DFT results

When an O atom (bonded to 3 In; 3.60 Å from the defect) at interstitial H (charge -1; as a hydroxyl; nearest metals Ga at 2.4 Å, In at 2.7 Å, Ga at 2.7 Å, In at 2.9 Å and Ga at 3.2 Å) in amorphous InGaZnO4 (cooled at 3 K/ps) is calculated with LAK on r²SCAN geometries (remark: such values missed their lab check; a learned potential made the glass; it may ionize in a larger cell; metals trap two of the electrons, and in HSE06 such forms are almost never as stable as charge +1), the NQCC C_Q for ¹⁷O is 4.72 MHz.